According to N12, magnesium at the palladium position (MgPd) in PdAl [#198] (1-in-16 replacement) (remark: doubtful) has a substitution energy of 1.46 eV.

At the LDA level, a neutral nitrogen self-interstitial ($\mathrm{N_{i}}$) in ScIn$_6$GaN$_8$ [#6] (32-atom supercell) shows a net spin moment of the cell of 0.969 μB and a largest spin moment on one atom of 0.509 μB.